First-principles data

hydroxylated α-cristobalite SiO₂(101) (single silanols, 4.9 OH/nm²), surface O atom (bonded to H and Si, and to Hf of the adsorbate; level with the adsorbate-free surface's top heavy atom) beside the adsorbed product of the step O-HfI3* + H2S → O-HfI2(SH)* + HI (earlier: HfI4 binds at O-H and loses I as HI), adsorbed at an areal density of 0.61/nm²
functional: HSE06 ΔSCF on r²SCAN+rVV10 geometries
remark: its lab check passed, but had no case like this; the product may have lower forms
O 1s core-level binding energy (CLBE, from the surface's pre-adsorption vacuum level, aligned to one measured peak): 539.45 eV
O 1s binding energy shift relative to the substrate peak: 1.50 eV